First-principles data

Calculations on FeCsBP3O11 (Pnma) with r²SCAN+U yield a theoretical smallest direct band-gap energy Eg,dir of 3.00 eV.
With r²SCAN, we obtain for intermetallic TmPt5 (F-43m) (remark: 4f levels left out) a theoretical band gap Eg of 0.00 eV.
Calculations on Al2MgTeSe3 (R3m) with AFQMC on cohesion (with the RPA's size correction) yield an AFQMC atomization energy per atom of 3.77 eV per atom and a relative correlation contribution to the cohesive energy of 36 %.
With r²SCAN, we obtain for intermetallic Ti3W5Ir2 (P4/mmm) a magnetic moment per atom of 0.00 μ_B/atom.
With r²SCAN+rVV10, we obtain for SnGaNO4 (Pmn21) a theoretical smallest direct band-gap energy Eg,dir of 1.00 eV.
Calculations on Pr2Cd3Sb4 (praseodymium cadmium antimonide) (Cm) (non-spin-polarized) with r²SCAN+rVV10 yield a V/N of 30.7 A^3/atom.
With r²SCAN, we obtain for the (511) facet of Nb6BiSb (niobium bismuth antimonide) (Fmmm) a surface energy σ of 1.38 J/m^2.
With r²SCAN, we obtain for TiFeLa2SiN3 (P21/m) a maximum magnetic moment on an individual atom of 2.34 μ_B, a saturation magnetisation μ_0M_s of 0.00 T, an absolute spin polarisation at the Fermi level of 0.00 % and an energy of the lowest non-ferromagnetic order relative to the ferromagnetic state of -52 meV per magnetic atom.
Calculations on CuCd4O5 (copper cadmium oxide) (C2/m) with r²SCAN+U yield a ρ of 7.93 g cm⁻³ and a decomposition energy ΔEd (compound minus competing phases) of 52 meV/atom.
With r²SCAN, we obtain for CsIO3(010) (P21/m) a surface energy σ of 0.15 J/m^2.
With r²SCAN, we obtain for Th2TaIr5O2 (I4/mmm) a rigidity modulus of 75 GPa and a Young's modulus of 199 GPa.
With r²SCAN+rVV10, we obtain for AgHf2Se4 (P2/m) a ΔEf of -1.17 eV per atom.